Calculations on NaTlHg2Cl8 (space group P-1) with r2SCAN+rVV10 yield an energy separation between the two highest valence bands of 0.01 eV.
With r²SCAN, we obtain for La2Ga2Sn (space group P4/mbm) an interband part of Im ε(ω) at a photon energy of 3 eV of 15 and an interband part of Im ε(ω) at a photon energy of 5 eV of 7.4.